First-principles data

## isolated neutral Ni–Sb diatomic system, lowest electronic state found, spin-unrestricted
scalar-relativistic r2SCAN results
net number of unpaired spins at a separation of 2.2 Å: 3

## isolated neutral Rh–Hg diatomic system, lowest electronic state found, spin-unrestricted
scalar-relativistic r2SCAN results
net number of unpaired spins at a separation of 0.4 Å: 3
net number of unpaired spins at a separation of 0.5 Å: 1
net number of unpaired spins at a separation of 0.6 Å: 1
net number of unpaired spins at a separation of 0.7 Å: 1
net number of unpaired spins at a separation of 0.8 Å: 1
net number of unpaired spins at a separation of 0.9 Å: 1